First-principles data

Calculations on a thin (010)-oriented layer of Hf2S3 (~11 Å thick, outermost S replaced by Se) with GGA-PBEsol yield a work function of 4.11 eV. With vdW-DF3-opt2, we obtain for the (010) facet of Sr2PdGe2 in C2/m (film thickness 6.6 Å) a work function of 3.55 eV. With GGA-PBEsol, we obtain for the (10-10) facet of Rh2Au3Zn4 in P-3m1 (film thickness 14.8 Å) a work function of 4.72 eV. With PBEsol+SOC, we obtain for the (100) surface of Pu2Pd2In in P4/mbm (11.1 Å film) (remark: not the ground state) a work function of 3.19 eV. Calculations on the (110) surface of Ta2Nb2Ru in I4/mmm (6.8 Å film) with HSE06 yield a work function of 4.54 eV. With r2SCAN+SOC, we obtain for the (100) facet of ZrS (zirconium monosulfide) in P4/nmm (film thickness 8.9 Å) a work function of 3.18 eV. Calculations on a thin (11-20)-oriented layer of TiCoAl2 (thickness: approx. 8 Å, indexing: ordered cell) with r²SCAN (remark: doubtful: the run may have ended in a false, metastable or unconverged electronic or spin state) yield a work function of 3.70 eV. Calculations on the (101) facet of LaY2Sc2 in P4/mbm (film thickness 11.5 Å) with r²SCAN yield a work function of 2.99 eV. Calculations on the (010) facet of CrPdAs in Pnma (film thickness 3.8 Å) with mBEEF yield a work function of 4.73 eV. With r²SCAN, we obtain for the (110) facet of Pt3Ni5 in P4/mmm (film thickness 3.8 Å) a work function of 5.18 eV. Calculations on the (10-10) facet of MgZrSe2 in P63/mmc (film thickness 9.6 Å) with r²SCAN yield a work function of 3.83 eV. With optPBE-vdW, we obtain for the (110) facet of CeN (cerium nitride) in Fm-3m (film thickness 3.5 Å) a work function of 2.64 eV. Calculations on the (10-10) facet of Zr3Co2PdAl3 in P-62m (film thickness 12.0 Å) with r2SCAN+rVV10 yield a work function of 3.91 eV. Calculations on a thin (0001)-oriented layer of Mn2Bi3 (~9 Å thick, outermost Mn replaced by Cr) with r²SCAN yield a work function of 3.68 eV. Calculations on the (100) facet of Y3GeC in Cmcm (film thickness 5.5 Å) with r2SCAN+SOC (remark: doubtful: the cells may differ in a second way, such as a distortion that only some of them made, so their differences needn't come from the stated change) yield a work function of 2.66 eV. With HSE06, we obtain for the (001) facet of Nb2B3 in Cmcm (film thickness 6.2 Å) a work function of 4.35 eV. With r²SCAN, we obtain for the (001) facet of MoCo2 in Cmcm (film thickness 4.1 Å) (remark: doubtful) a work function of 4.82 eV. With GGA-PBEsol, we obtain for the (100) facet of TaPt2Ni in Pmmn (film thickness 11.0 Å) a work function of 5.08 eV. Calculations on a thin (100)-oriented layer of IrO2 (iridium oxide) (~9 Å thick, outermost O replaced by Se) with LDA yield a work function of 5.34 eV. With r2SCAN+SOC, we obtain for the (110) surface of Ta5WC6 in C2/m (8.9 Å film) a work function of 3.85 eV. Calculations on the (001) facet of Mn5Co6Si in Immm (film thickness 17.8 Å) with GGA-PBEsol yield a work function of 4.89 eV. Calculations on the (100) facet of MoRu in C2 (film thickness 7.0 Å) with GGA-PBEsol yield a work function of 4.35 eV. Calculations on the (100) facet of CaIr2GaSi in P4/nmm (film thickness 4.1 Å) with GGA-PBEsol yield a work function of 3.86 eV. Calculations on the (10-11) facet of Co3Ni2 in R-3m (film thickness 4.2 Å) with LDA yield a work function of 4.82 eV.